Computed values

- tetragonal WO3 (P4/ncc), Ni substituting for W, 12.5% Ni: r2SCAN+rVV10 (remark: doubtful: the cells may differ in a second way, such as a distortion that only some of them made, so their differences needn't come from the stated change) largest atomic spin magnetic moment 0.879 μB
- LiH<sub>3</sub>Se<sub>2</sub>O<sub>6</sub> (#1), neutral Se self-interstitial, 72-atom cell, from the pure elements: DFT-HSE06 E<sub>f</sub> 2.38 eV